monoclinic iron gallium iodide (FeGaI6) (space group Cm, No. 8) by MACE-MPA-0+D3(BJ) (machine-learned potential) => ΔH_f -0.66 eV/atom
tetragonal gadolinium nickel aluminum phosphide (Gd2Ni7AlP3) (space group I-4m2, No. 119) by PBE+U => net magnetic moment μ 1.09 μ_B/atom
orthorhombic Ag3KS2Se2Zr (space group Cmm2, No. 35) by HSE06 hybrid DFT => a-axis lattice constant 8.691 Å, lattice constant b 9.396 Å, c lattice constant 6.373 Å, theoretical density 4.314 g cm⁻³, mean nearest-neighbour distance 2.577 Å, shortest bond length from Se to its first coordination sphere 2.538 Å
rhombohedral Pb2S5Se2Zn5 (space group R3m, No. 160) by r2SCAN meta-GGA => electron effective mass m* 0.90 m0